DFT results

When an unsupported Ø 0.6 nm nanowire with [100] axial orientation, made of CoSi₂ (Fm-3m) (wire stoichiometry Co₄Si₈, 12 atoms in the 1D unit cell) is calculated with r²SCAN (remark: partly reconstructed from the ideal cut; magnetic here, unlike the bulk, perhaps spuriously), the smeared DOS at E_F (Fermi level inside the gap) is 0.0837 states/(eV atom). When the reaction SiH4(g) → SiH3* + H* (dissociative adsorption; SiH3 goes to the Ge atom and H to the Si atom) at the two atoms of one dimer (bare Si and bare Ge) on otherwise H-covered Si(001)-2×1 (2.36 nm² cell) is calculated with RPBE//r²SCAN+rVV10 (remark: r2SCAN+rVV10 missed its lab check on barriers), the E_a (relative to the adsorbed state) is 0.37 eV, the E_TS relative to separated reactants is 0.42 eV, the barrier for the reverse reaction is 1.90 eV and the max(E_j − E_i) over all states i and later states j of the reaction path is 0.42 eV. When Cu on Ge's site in rutile GeO2 (P42/mnm) (in its lowest form at each charge) is calculated with DD-r²SCAN (remark: the supercell may bias an open shell's anisotropy; not checked against measurements), the biaxial strain coefficient of the formation energy, (001) plane, tensile strain positive, charge state q = 0 is -71 meV/% and the strain coefficient of the formation energy for uniaxial stress along [100], tension positive, charge state q = 0 is -18 meV/%. When the gas-phase reaction Zn(OiPr)2 → Zn(OiPr) + OiPr is calculated with r²SCAN-D4//PBE0-D3(BJ) (remark: not checked against measurements), the BDE_298 is 338.3 kJ/mol. We ran rev-vdW-DF2//r²SCAN+rVV10 on dichlorobis(cyclopentadienyl)hafnium adsorbed on a full inhibitor layer of acetylacetone (enol) (bound by Hacac + NH2* → C5H7O2* + NH3; 3.4 per nm²), less one molecule per cell, on amorphous Si3N4 with 4.3 NH2 and 4.3 NH per nm² (1.16 nm² cell) (remark: not checked against measurements; one patch of a glass that a learned potential made; the slab has a lower form) and found that its adsorption energy for molecular (undissociated) adsorption, negative if favourable is -0.91 eV. We ran optB86b-vdW on r²SCAN geometries on interstitial silicon in Ta₂C (P-3m1) (remark: not checked against measurements; it pushes an atom of C off its site) and found that its E_sol(Si) vs. bulk Si is 3.58 eV. We ran r²SCAN+rVV10//rev-vdW-DF2 on the Si(CH₃)₃(OC(CF₃)(CHC(CF₃)(O))) adsorbate on the (0001) surface of ruthenium (remark: the same calculation in rev-vdW-DF2 missed its lab check on binding energies) and found that its Gibbs free energy change on adsorption (harmonic) at 200 °C and 10 Pa is -1.94 eV, its Gibbs free energy change on adsorption (harmonic) at 300 °C and 10 Pa is -1.60 eV and its Gibbs free energy change on adsorption (harmonic) at 400 °C and 10 Pa is -1.26 eV. We ran HISS on a substitutional lanthanum impurity at the hafnium site in monoclinic HfO₂ (P2₁/c) (total spin moment of 2 μB in the +1 charge state and 1 μB in the 0 charge state) (remark: the same atoms are lower as another defect; the host also self-traps holes; such values missed their lab check) and found that its optical ionization energy (vertical) for hole detrapping from charge +1 is 2.20 eV. When W on Li's site in ferroelectric LiNbO3 (R3c) is calculated with HSE (remark: an unsure finite-size correction), the zero-phonon line (ZPL) for hole capture at q = +4 is 3.53 eV, the Franck–Condon shift for hole capture at charge +4 is 1.33 eV, the mean energy of the phonons coupled to hole capture by a centre of charge +4 is 78 meV, the lower bound on the HR factor for hole capture at charge +4 is 17.0, the classical barrier ΔE_b for non-radiative hole capture in the +4 charge state is 0.92 eV and the peak photon energy emitted if hole capture by the +4 charge state is radiative is 2.21 eV. We ran LC-ωPBE-D3(BJ)/SMD//B3LYP-D4 on the aqueous cleavage of the Al-O bond of Al(OH)2(H2O)-OSi(OH)3 (a cluster model of a silicate of Al) by acetic acid (3 further explicit waters, etchant at 1 mol/L, a path on which the metal first binds the new group) (remark: this method missed its lab check; includes the metal's uptake of water; the metal may hold too few waters; forms with a further bridge, which can be much lower, were left out) and found that its Gibbs free energy of association of the separated reactants into the reactant complex at 25 °C is -15.5 kJ/mol, its ΔG of TS1 for Al-O bond formation at 25 °C with respect to the separate reactants is -5.0 kJ/mol, its Gibbs energy change at 25 °C from the separated reactants to the first intermediate (bond uncleaved, metal bearing a new group other than water) is -17.4 kJ/mol, its G(TS2) − G(separated reactants) for H transfer at 25 °C is -2.2 kJ/mol, its G_rel of intermediate 2 after coordination of a new non-water ligand to the metal and before bond cleavage (25 °C, reference: separated reactants) is -1.5 kJ/mol and its ΔG‡ for Al-O bond cleavage via TS3 measured from the separated reactants at 25 °C is 19.2 kJ/mol. When the reaction H2O* + Cl* → HCl* + OH* on Mo(321) is calculated with rev-vdW-DF2 (remark: this method missed its lab check), the activation energy relative to the separately adsorbed reactants is 1.06 eV. When the reaction O-H* + (O)2AlMe* → (O)3Al* + CH4 (later ligand exchange; following O-H* + AlMe3 → O-AlMe2* + CH4 and then O-H* + O-AlMe2* → (O)2AlMe* + CH4; the grafted Al is bonded to one Al, two O and one OH of the surface) on OH-terminated α-Al₂O₃(0001) with a bridging-OH coverage of 15.3 per nm² (1.37 nm² supercell) is calculated with r²SCAN+rVV10, the Al-O bond length of the newly formed bond in the product is 1.69 Å.